Computed values

[LAK on r2SCAN geometries] melt-quenched amorphous InGaZnO4 (quench rate 270 K/ps), Ga atom (bonded to 4 O; 3.21 Å from the defect) at an O vacancy holding one H (charge -1; as H on metal; the missing O was bonded to 2 In and 1 Ga; nearest metals Zn at 1.5 Å, In at 1.9 Å, Zn at 2.1 Å, Zn at 2.6 Å and Ga at 3.0 Å) (remark: such values missed their lab check; a learned potential made the glass; metals trap two of the electrons, and in HSE06 such forms are almost never as stable as charge +1; includes a lasting rearrangement of the glass): C_Q(⁷¹Ga) = 20.6 MHz